Calculations on Ca2IrPdN2 [Pmmm] with mBEEF yield a density of states within about 0.4 eV of the Fermi level of 0.412 states/eV per atom.
Calculations on sulfur incorporated on the oxygen sublattice (site 1 of 2) in Bi2CdO6Pb [R3] (1 of 24 replaced) with HSE06 yield a lattice constant a of 6.166 Å, a lattice constant c of 15.50 Å, a mean distance from the doped site to its 4 nearest neighbours of 2.643 Å and a change in volume per atom of 5.432 %.
With r2SCAN, we obtain for Nb4PbTa4 [Imm2] (remark: doubtful: the cells may differ in a second way, such as a distortion that only some of them made, so their differences needn't come from the stated change) a lattice constant a of 3.430 Å, a lattice constant b of 10.27 Å and a lattice constant c of 9.584 Å.
With PBEsol, we obtain for scheelite europium(III) vanadate(001) surface (thickness t = 5.7 Å) a magnetic moment of 1.00 μB per atom.